## TaCoAu (I4mm)
DFT (r2SCAN) results
density of electronic states at εF: 0.19 per eV per atom

## ReO3F (P2/c, no. 13)
r2SCAN+rVV10 results
volume: 14 A^3/atom

## SrCoTeO5 (C2/c, no. 15)
r2SCAN+U results
energy separation to the next valence band of the same spin: 0.00 eV

## Mn6O11F (C2)
hybrid DFT (HSE06) results
max abs(m) in Mn atomic spheres: 2.81 μB

## BaSn2Bi (Cmcm, no. 63)
r2SCAN+rVV10 results
plasma energy ħω_p: 3.47 eV
root-mean-square Fermi velocity: 7.07 ×10⁵ m/s
figure of merit ρ0λ: 30.5 ×10⁻¹⁶ Ω m²
minimum plasma frequency: 2.37 eV
maximum plasma frequency: 4.66 eV
resistivity × MFP along the best axis: 18.3 ×10⁻¹⁶ Ω m²

## La2Pt3 (Cmce)
DFT (r2SCAN) results
mean Bader basin volume V_Bader of La: 21.1 Å^3
mean Bader basin volume V_Bader of Pt: 23.8 Å^3

## Ni3Rh2Ir2 (C2/m, no. 12)
DFT (r2SCAN) results
11 component of the elastic stiffness tensor in Voigt notation: 448 GPa
12 component of the elastic stiffness tensor in Voigt notation: 201 GPa
13 component of the elastic stiffness tensor in Voigt notation: 160 GPa
22 component of the elastic stiffness tensor in Voigt notation: 372 GPa
23 component of the elastic stiffness tensor in Voigt notation: 213 GPa
33 component of the elastic stiffness tensor in Voigt notation: 426 GPa

## Ba2NiCuAs2 (P-6m2, no. 187)
DFT (r2SCAN) results
reflectivity for light of wavelength 450 nm: 27 %
reflectivity for light of wavelength 550 nm: 35 %
reflectivity for light of wavelength 633 nm: 33 %
reflectivity for light of wavelength 650 nm: 32 %

## Zr6AgAs2 (P-62m, no. 189)
DFT (r2SCAN) results
plasma energy ħω_p: 3.09 eV
root-mean-square Fermi velocity: 3.22 ×10⁵ m/s
figure of merit ρ0λ: 17.6 ×10⁻¹⁶ Ω m²
minimum plasma frequency: 2.16 eV
maximum plasma frequency: 4.39 eV
resistivity × MFP along the best axis: 8.76 ×10⁻¹⁶ Ω m²

## Na2PbPuTe4 (P2/m)
r2SCAN+rVV10 results
electron band mass: 9.80 m_e

## MgCoGaO4 (P4122)
hybrid DFT (HSE06) results
calculated energy gap: 4.1 eV

## La3ZrIn12 (P4/mmm, no. 123)
DFT (r2SCAN) results
G-modulus: 29.4 GPa
Young modulus: 75.7 GPa
Poisson ratio: 0.29
ρ: 7.57 g/cm^3
incompressibility K: 59.4 GPa
universal elastic anisotropy index: 0.00

## TiPdCuGa (F-43m, no. 216)
DFT (r2SCAN) results
imaginary dielectric function ε2 (interband only) at 0.5 eV: 3.5
imaginary dielectric function ε2 (interband only) at 0.75 eV: 32
imaginary dielectric function ε2 (interband only) at 1 eV: 39
imaginary dielectric function ε2 (interband only) at 1.25 eV: 36
imaginary dielectric function ε2 (interband only) at 1.5 eV: 24
imaginary dielectric function ε2 (interband only) at 2 eV: 13

## La3MgO (Imm2)
r2SCAN+rVV10 results
spectral width of the hyperbolic regime: 0.00 eV
mean imaginary part of the interband dielectric function from 800 to 2500 nm: 33

## EuNbO4 (I41/a)
DFT (r2SCAN) results
Eu atomic magnetic moment μ(Eu): 5.97 μB

## CuAuTe2Se2 (P2/c, no. 13)
DFT (r2SCAN) results
formation enthalpy: -0.1 eV atom⁻¹